Formula, Space group, Method, States at the Fermi level [per eV per atom]
La4SnSbO, Cmcm, r2SCAN+rVV10, 0.57
VPt2Au, P4/mmm, DFT-r2SCAN, 0.72
LiSr2AlSi2, Ibam, DFT-r2SCAN, 0.045
La4B4Cl5, C2/m, DFT-r2SCAN, 0.067
Cu2Au2Sb, P4/mbm, DFT-r2SCAN, 0.33
YAgGa2Al2, P-3m1, DFT-r2SCAN, 0.17
CuZn13, C2/m, DFT-r2SCAN, 0.24
Sc5ZrAs6, C2/m, DFT-r2SCAN, 0.19